Simulation summary

Task: estimate the DFT-r2SCAN result for CuAg7O4 (space group R-3m) (remark: doubtful).
Answer: heat of formation -0.23 eV atom⁻¹

Q: What does DFT-PBE give for orthorhombic Na2LiTe3 (space group No. 63) (remark: doubtful: it includes the strain energy of another functional's geometry)?
A: The heat of formation is -0.70 eV atom⁻¹.

Q: What does DFT-r2SCAN give for rocksalt TaC (space group No. 225)?
A: The heat of formation is -0.74 eV atom⁻¹.
Measurements on it find a formation enthalpy of -34.2 kcal/mol (NaCl type, 298 K).

Task: estimate the DFT-PBEsol result for tetragonal Pb4ZnSe5 (space group No. 139).
Answer: heat of formation -0.46 eV atom⁻¹

Q: What does PBE+U give for Mn2ZrO4 (space group P4322)?
A: The heat of formation is -2.80 eV atom⁻¹.

Q: What does DFT-PBEsol give for hexagonal Na2BaSnO4 (space group No. 187) (remark: doubtful: it includes the strain energy of another functional's geometry)?
A: The heat of formation is -1.78 eV atom⁻¹.

Task: estimate the r2SCAN+D3(BJ) result for cubic CsPbBr3.
Answer: heat of formation -1.65 eV atom⁻¹

Q: What does PET-MAD-S 1.6 (machine-learned potential) give for monoclinic AsGa2AlN4 (space group No. 6)?
A: The heat of formation is -0.43 eV atom⁻¹.